Calculated properties

At the HSE level, Zn2SeS (No. 65) shows a formation energy from the elements of -0.9 eV per atom.
At the r2SCAN+rVV10 level, cubic zirconium monocarbide shows a formation energy from the elements of -1.0 eV per atom. Measurements on it find a formation enthalpy of -44 kcal/mol, or -0.954 eV/atom (NaCl type, 298 K).
According to HSE, SrGa2N2 (R-3m) has a formation energy from the elements of -0.5 eV per atom.
According to r²SCAN, NaTlS2 (No. 141) has a formation energy from the elements of -0.7 eV per atom.
At the r²SCAN level, LiCu9Zn7Al2 (R3m) shows a formation energy from the elements of -0.1 eV per atom.
At the r²SCAN level, Zr4CuSi (No. 97) shows a formation energy from the elements of -0.4 eV per atom.
According to LDA, RbCd2 (No. 74) has a formation energy from the elements of 0.0 eV per atom.
At the r²SCAN level, Tb2RuIn (Fm-3m) shows a formation energy from the elements of -0.4 eV per atom.
According to r²SCAN, BaMg4Ge3 (No. 123) has a formation energy from the elements of -0.5 eV per atom.
According to r2SCAN+rVV10, Ni2AsPo2 (No. 194) has a formation energy from the elements of -0.2 eV per atom.
According to r2SCAN+rVV10, K2Ag3BH4 (No. 143) has a formation energy from the elements of -0.2 eV per atom.
At the r2SCAN+rVV10 level, half-Heusler LiCdSb shows a formation energy from the elements of -0.5 eV per atom.
At the HSE level, rock-salt BaTe (Fm-3m) shows a formation energy from the elements of -2.1 eV per atom. As measured, it has a formation enthalpy of -64.4 kcal/mol (298 K).
According to r²SCAN, CdZn3S4 (No. 215) has a formation energy from the elements of -0.9 eV per atom.
At the r²SCAN level, Li2As (No. 190) shows a formation energy from the elements of -0.7 eV per atom.
At the r²SCAN level, Bi2InGaO6 (R3) shows a formation energy from the elements of -1.6 eV per atom.